Simulation summary

KZrF5 [No. 2]; r2SCAN with spin–orbit coupling; valence spin splitting: 0.00 meV; valence spin splitting coefficient α: 0.00 eV Å; conduction spin splitting: 0.00 meV; conduction spin splitting coefficient α: 0.00 eV Å
Ta3W [No. 8]; DFT-r2SCAN; nearest neighbours (Ta–W): 2.79 Å; nearest neighbours (W–W): 2.79 Å
La3Pt5 [No. 12]; DFT-r2SCAN; plasma frequency: 2.19 eV; rms Fermi velocity: 3.27 ×10⁵ m/s; resistivity times mean free path: 35.8 ×10⁻¹⁶ Ω m²; lowest plasma frequency: 1.95 eV; highest plasma frequency: 2.57 eV; resistivity times mean free path along best axis: 27.5 ×10⁻¹⁶ Ω m²
Y4SbAsSe2 [No. 10]; r2SCAN+rVV10; quadrupole coupling size (As): 11.8 MHz; highest NQR line (As): 6.00 MHz
LaAgSi [No. 194]; DFT-r2SCAN; absorption of a small sphere in water (400 to 700 nm): 17 μm²/μm³; absorption of a small sphere in water (700 to 1350 nm): 4.6 μm²/μm³
NaAgPbCl4 [No. 74]; r2SCAN+rVV10; electron mass (along b): 0.38 m_e; electron mass (along a): 1.1 m_e; electron mass (along c): 1.2 m_e
Cs6H5Br [C2/m]; r2SCAN+rVV10; electron mass (at 5° from [10−1]): 0.80 m_e; electron mass (along b): 0.94 m_e; electron mass (at 4° from [101]): 0.97 m_e
SrPrIO6 [No. 163]; DFT-r2SCAN; electron mass (in the ab plane): 0.69 m_e; electron mass (along c): 0.79 m_e